Simulation summary

Task: estimate the PBEsol result for Li3VO4 (space group Pmn21) (remark: doubtful).
Answer: harmonic mean of the directional hole effective masses 2.845 m0

Q: What does rev-vdW-DF2 give for BN (space group P-6m2, #187) (remark: doubtful)?
A: The harmonic mean of the directional hole effective masses is 0.938 m0.

Q: What does PBE give for CdPbSSe (space group R3m, #160)?
A: The harmonic mean of the directional hole effective masses is 0.469 m0.

Q: What does PBE give for AlGa4P4Sb (space group Cm)?
A: The harmonic mean of the directional hole effective masses is 0.279 m0 and the alloy formation enthalpy from the Imm2 parent compounds Ga5P4Sb and Al5P4Sb is -6.522 meV atom⁻¹.

Q: What does PBE give for ordered W0.5Mo0.5S1.5Se0.5 (space group Cm, #8)?
A: The harmonic mean of the directional hole effective masses is 0.760 m0.

Task: estimate the GLLB-SC result for a sheet of 2H-WSSe (space group P63mc) (2 layers).
Answer: harmonic mean of the directional hole effective masses 1.076 m0

Q: What does PBE+D3(BJ) give for ordered MgI1.25Br0.75 (space group Cm, #8) (remark: doubtful)?
A: The harmonic mean of the directional hole effective masses is 0.745 m0.

Task: estimate the WC result for Sb2Se2Te (space group R-3m).
Answer: harmonic mean of the directional hole effective masses 0.239 m0

Q: What does PBEsol give for a sheet of PbSb2Te4?
A: The harmonic mean of the directional hole effective masses is 0.307 m0.

Task: estimate the PBE+D3(BJ) result for ordered In0.4Al0.6As (space group C2, #5).
Answer: harmonic mean of the directional hole effective masses 0.164 m0

Q: What does rev-vdW-DF2 give for ordered W0.75Mo0.25STe0.25Se0.75 (space group Pm, #6)?
A: The harmonic mean of the directional hole effective masses is 0.942 m0 and the alloy formation enthalpy from the Pm parent compounds W3MoS4Se4 and W3MoS4Te4 is 7.948 meV atom⁻¹.

Q: What does PBEsol give for Mg3HgZn4S8 (space group R3m)?
A: The harmonic mean of the directional hole effective masses is 0.465 m0 and the alloy formation enthalpy from the R3m parent compounds HgZnS2 and MgZnS2 is -1.161 meV atom⁻¹.